Simulation summary

We ran HSE06 + spin-orbit coupling on a Zn0.9375Mg0.0625Se/Zn0.75Cd0.25S heterostructure, strained to GaAs (001) and found that its conduction band offset Ec(Zn0.75Cd0.25S) − Ec(Zn0.9375Mg0.0625Se) is -0.121 eV, its valence band offset Ev(Zn0.9375Mg0.0625Se) − Ev(Zn0.75Cd0.25S) is 0.478 eV, its theoretical energy gap of Zn0.9375Mg0.0625Se is 2.37 eV and its theoretical energy gap of Zn0.75Cd0.25S is 2.73 eV.

When Im-3m W(100) on F-43m ZnTe(100), fit 2 is calculated with r2SCAN+rVV10, the shortest distance across the interface is 2.63 angstrom and the interfacial dipole shift is 0.967 eV.